Computed values

* wurtzite Ga<sub>0.75</sub>Sc<sub>0.25</sub>N with 16.7% In on the cation sublattice, stress-free, Ga<sub>28</sub>Sc<sub>12</sub>In<sub>8</sub>N<sub>48</sub> SQS supercell, one configuration, monodomain: PBEsol (remark: not checked against measurements) e<sub>33</sub> 1.44 C/m², e<sub>31</sub> -0.53 C/m², e<sub>15</sub> -0.29 C/m², e31,f -1.21 C/m²
* gas-phase reaction V(NtBu)(OiPr)3 → V(NtBu)(OH)(OiPr)2 + propene: PBE0-D3(BJ) (remark: not checked against measurements) enthalpy of reaction at 298 K 83.7 kJ mol⁻¹, reaction entropy at 298 K and 1 bar 197 J/(mol K)
* gas-phase reaction SbH2(NEtMe) → SbH2 + NEtMe: PBE0-D3(BJ) (remark: not checked against measurements) ΔH<sub>diss</sub>(298 K) of the bond 191.2 kJ mol⁻¹, reaction entropy at 298 K and 1 bar 176 J/(mol K)
* gas-phase dissociative electron attachment e⁻ + FeCp(NH2) → Fe(NH2) + Cp⁻: r²SCAN-D4//ωB97X-D3(BJ) (remark: not checked against measurements; a ground state's spin is unsure) thermochemical threshold at 0 K 1.97 eV
* clean Si0.25Ge0.75(001)-2×1, band of the antisymmetric deformation of SiH3 bonded to Si (mixed with the scissor of SiH2 bonded to two Si; 3 modes per cell) at the reacting site after the step Si2H6(g) → Si2H5* + H* (at the two atoms of one dimer (bare Si and bare Si)), cell area 2.5 nm²: PBEsol (remark: not checked against measurements; the product may have lower forms) absolute IR intensity A per cell (E-field perpendicular to the surface) 59 km/mol
* fragmentation of adsorbed SiF<sub>2</sub>N(CH<sub>3</sub>)<sub>2</sub> into N(CH<sub>3</sub>)<sub>2</sub> and SiF<sub>2</sub> adspecies on Si-terminated TaSi<sub>2</sub>(10-12): r²SCAN+rVV10//rev-vdW-DF2 (remark: the same calculation in rev-vdW-DF2 missed its lab check) activation energy from the adsorbed reactant 0.90 eV
* an isolated pair of neutral As and Cs atoms, lowest electronic state found, spin-unrestricted: scalar-relativistic r²SCAN net number of unpaired electrons at 2.4 Å 0.00, net number of unpaired electrons at 2.6 Å 2, net number of unpaired electrons at 2.8 Å 2
* AlHF* → AlF* + H* on Al/Ir-terminated IrAl(110): harmonic transition-state theory on rev-vdW-DF2 (remark: this method missed its lab check on barriers; a bond is so stretched that an adsorbate may be little more than its pieces) log10 of the forward rate constant in s⁻¹ at 200 °C 12.3, log10 of the forward rate constant in s⁻¹ at 300 °C 12.4, log10 of the forward rate constant in s⁻¹ at 400 °C 12.6